FeCo10Ni in Pmm2, No. 25 by PET-OMat-S (machine-learned potential) → shear modulus (VRH average) 89.23 GPa, aggregate Young's modulus Y (VRH) 210.1 GPa, Hill-averaged Poisson ratio 0.177, longitudinal sound velocity vl (polycrystalline) 5.030 km/s, polycrystalline shear wave velocity 3.150 km/s, θD from the mean sound velocity 466.9 K
Rb3RhH6 in Fm-3m, No. 225 by PET-MAD-S 1.6 (machine-learned potential) → shear modulus (VRH average) 18.39 GPa, aggregate Young's modulus Y (VRH) 44.80 GPa, stiffness matrix element C11 64.99 GPa, stiffness matrix element C12 7.23 GPa, stiffness matrix element C44 13.48 GPa, Hill-averaged Poisson ratio 0.218